DFT results

Tl2Cs3Br5Cl2 (I4/mmm) by r²SCAN+rVV10 → V/N 38.7 Å3/atom
RbFrH2 (P4/mmm) by r²SCAN+rVV10 → average QTAIM atomic volume of Fr 46.2 Å^3, average QTAIM atomic volume of Rb 33.3 Å^3, average QTAIM atomic volume of H 20.6 Å^3
Ru2NbMg (P4/mmm) by r2SCAN → real part of the dielectric function at 633 nm 14, imaginary part of the dielectric constant at a wavelength of 633 nm 26
Ac2ErHoO6 (P2_1/c) by HSE06 (remark: 4f levels left out) → calculated band gap Eg 5.84 eV
LaAg2PuO2Se2 (P4mm) by r2SCAN → EFG tensor eigenvalue Vzz for O 1.27 ×10²¹ V/m², EFG asymmetry parameter η at the O site 0.89, magnitude of CQ(O) 0.788 MHz, highest O NQR frequency 0.212 MHz
Zn2Mg2CsP3 (P-4m2) by r2SCAN → average QTAIM atomic volume of Cs 37.3 Å^3, average QTAIM atomic volume of Mg 6.1 Å^3, average QTAIM atomic volume of Zn 16.2 Å^3, average QTAIM atomic volume of P 34.4 Å^3
PtNiY6 (Pmc2_1) by r2SCAN → nickel site moment 0.08 μ_B, platinum site moment 0.04 μ_B
Sc3MnNa3Se8 (R-3m) by r2SCAN → electron occupation of the 3d subshell per manganese atom 5.3, barycentre of the filled part of the Mn 3d band referenced to the valence band edge Ev -3.42 eV, electron occupation of the 3d subshell per scandium atom 1.6, electron occupation of the 4p subshell per selenium atom 4.8, barycentre of the filled part of the Se 4p band referenced to the valence band edge Ev -2.28 eV
LuFrF4 (C2/c) by r2SCAN → EFG tensor eigenvalue Vzz for Fr -24.0 ×10²¹ V/m², EFG asymmetry parameter η at the Fr site 0.21, EFG tensor eigenvalue Vzz for Lu 14.1 ×10²¹ V/m², EFG asymmetry parameter η at the Lu site 0.72, magnitude of CQ(Lu) 1193 MHz, highest Lu NQR frequency 242 MHz
Zn2Ag2RbBr7 (R32) by r²SCAN+rVV10 → EFG tensor eigenvalue Vzz for Zn 2.13 ×10²¹ V/m², EFG asymmetry parameter η at the Zn site 0.00, magnitude of CQ(Zn) 6.27 MHz, highest Zn NQR frequency 1.88 MHz
GaIrNiMn (I-4m2), Ir-193 Moessbauer spectrometry by r2SCAN → δIS (Ir, rel. to Ir metal) 0.16 mm/s
CuCl2·2H2O (Pmna) by r²SCAN+rVV10 shifted to the HSE06 gap → long-wavelength limit of the optical refractive index n∞ 1.70, high-frequency dielectric constant 2.91, refractive index n (λ = 589 nm) 1.74, optical anisotropy Δn in the long-wavelength limit 0.090, optical birefringence at 589 nm 0.103, constringence 28 [observed: refractive index 1.644 (eriochalcite, at 589 nm)]